At the LC-ωPBE level, a Si dangling bond (backed by three Si, a centre of the Pb family) near the interface of Si2N2O/Si(001) (0.8 Å into the Si from interface 1, total charge 0, reaction: Si• + NH3 → Si-NH2 + H) (remark: one path at one site in one model; the bonds that change differ from those named; the released atom ends up bonded, not free; not checked against measurements) shows an energy of the transition state with respect to the neutral dangling bond plus free NH3 of 1.76 eV.
At the r2SCAN level, a Si dangling bond backed by two O and one Si near the SiO2/Si(111) interface (1.4 Å into the amorphous SiO2 from interface 1, total charge 0, reaction: Si• + NH3 → Si-NH2 + H) (remark: one path at one site in one model; the released atom ends up bonded, not free; an end point may not be fully relaxed; more than one step, with one saddle converged; not checked against measurements) shows an energy of the transition state with respect to the neutral dangling bond plus free NH3 of 0.13 eV.
At the LC-ωPBE level, a near-interface Ge dangling bond with three O back-bonds at GeO2/Ge(001) (3.7 Å into the amorphous GeO2 from interface 2, total charge 0, reaction: Ge• + NH3 → Ge-NH2 + H) (remark: one path at one site in one model; the bonds that change differ from those named; an end point may not be fully relaxed; not checked against measurements) shows an energy of the transition state with respect to the neutral dangling bond plus free NH3 of 1.29 eV.